Computed values

monoclinic Al3Fe7 (space group C2/m, #12) was studied in r²SCAN+rVV10, where its volume per atom equals 12.2 Å3/atom.